DFT results

With rev-vdW-DF2, we obtain for one Ta atom filling a monovacancy 2.5 Å beneath the Cu(110) surface a height h of Ta above the top atoms of the bare surface of -2.37 Å, an off-center displacement of Ta of 0.10 Å, a r(Ta–nearest Cu) of 2.52 Å, a Bader effective charge of Ta of 1.05 e and a largest host-lattice atomic displacement u_max of 0.15 Å.